Crystal & Symmetry & Case & Theory & Result \\
\hline
AgY$_3$Mg$_2$ & P4/mmm & neutral Ag-site vacancy, supercell of 24 atoms & optB88-vdW & electronic density of states near the Fermi level (within about 0.4 eV) 1.079 states/eV per atom \\
ordered MoVS$_{1.5}$Se$_{2.5}$ & Pm & Ta-on-vanadium substitution (site 2 of 2), substitution level 1/4 & BEEF-vdW & electronic density of states near the Fermi level (within about 0.4 eV) 0.548 states/eV per atom \\
Pd$_6$MoTi & Pmm2 & neutral Pd-site vacancy (site 4 of 4), supercell of 32 atoms & DFT-PBEsol & electronic density of states near the Fermi level (within about 0.4 eV) 0.700 states/eV per atom \\
PtTi$_3$O & I4/mcm & Zr-on-Ti substitution (15-fold site), 16.7% Zr substitution & DFT-PBEsol & electronic density of states near the Fermi level (within about 0.4 eV) 0.945 states/eV per atom \\
NiCo$_4$WSi$_9$ & R3m & neutral Si-site vacancy (site 2 of 9), supercell of 45 atoms & DFT-r2SCAN & electronic density of states near the Fermi level (within about 0.4 eV) 0.331 states/eV per atom \\
Ag$_2$Ti & P6/mmm & Cd-on-Ag substitution, substitution level 1/18 & DFT-r2SCAN & electronic density of states near the Fermi level (within about 0.4 eV) 0.733 states/eV per atom \\
Mn4ZnGa19 & Cm & - & DFT-HSE06 & electronic density of states near the Fermi level (within about 0.4 eV) 0.336 states/eV per atom; spin polarisation of the electronic states near the Fermi level -37.32 %; maximum site-projected spin moment 3.275 μB \\
Mg2WRh3 & P4/mmm & - & DFT-PBEsol & electronic density of states near the Fermi level (within about 0.4 eV) 0.614 states/eV per atom \\
Hf2PtGe2 & C2/m & - & DFT-PBEsol & electronic density of states near the Fermi level (within about 0.4 eV) 0.426 states/eV per atom \\
Mn$_4$TiSc & F$\bar{4}$3m & Ta-on-Sc substitution, substitution level 1/4 & DFT-PBEsol & electronic density of states near the Fermi level (within about 0.4 eV) 1.215 states/eV per atom; spin polarisation of the electronic states near the Fermi level 19.16 %; cell spin magnetic moment 7.521 μB; maximum site-projected spin moment 0.575 μB \\
ordered TiPdNiIn$_{0.5}$Al$_{0.5}$ & P$\bar{4}$m2 & - & r2SCAN+rVV10 & electronic density of states near the Fermi level (within about 0.4 eV) 0.720 states/eV per atom \\
β-Nb$_2$C & - & - & v2-sregTM & electronic density of states near the Fermi level (within about 0.4 eV) 0.478 states/eV per atom \\